Computed values

Calculations on hexagonal HfTaNi6 (P-6m2, hexagonal) with DFT (PBEsol) yield a phonon-limited resistivity at 300 K of 23.9 μΩ cm.